Task: estimate the r²SCAN result for Rb3LiMnO4 in C2/c.
Answer: calculated E_CBM − E_VBM over the mesh k-points only (may exceed the true Eg, taken as 0 if below 0.1 eV) 0.00 eV

Q: What does PBE+U give for Tl₂FeGaF₇ in Imma?
A: The calculated E_CBM − E_VBM over the mesh k-points only (may exceed the true Eg, taken as 0 if below 0.1 eV) is 3.07 eV.

Q: What does r²SCAN give for K₆Ni₂O₅ in C2/m?
A: The calculated E_CBM − E_VBM over the mesh k-points only (may exceed the true Eg, taken as 0 if below 0.1 eV) is 1.19 eV.

Task: estimate the PBE+U result for lithium iron silicate in Pmn2₁.
Answer: calculated E_CBM − E_VBM over the mesh k-points only (may exceed the true Eg, taken as 0 if below 0.1 eV) 3.21 eV